AgAuF<sub>6</sub> in No. 149, Pd<sub>Ag</sub>, on 1 of 6 sublattice sites by GGA-PBEsol (remark: doubtful) → substitution energy 0.34 eV
La<sub>8</sub>Pt<sub>2</sub>Ru<sub>3</sub> in No. 2, neutral Vac<sub>Ru</sub> (6-fold site), 26-atom host supercell, chemical potentials taken from the elemental phases by GGA-PBEsol → E<sub>f</sub> 0.38 eV
V2WFe in Fm-3m, neutral W vacancy, 32-atom cell by r²SCAN (remark: doubtful: the average over energy may be far from the value at the Fermi level itself, and can even change the other way) → N(E) within ~0.4 eV of E<sub>F</sub> 0.628 states/eV per atom
SbSe<sub>3</sub>Te<sub>4</sub>Y<sub>8</sub> in No. 166, neutral Vac<sub>Se</sub>, simulation box of 32 atoms by r²SCAN → N(E) within ~0.4 eV of E<sub>F</sub> 0.508 states/eV per atom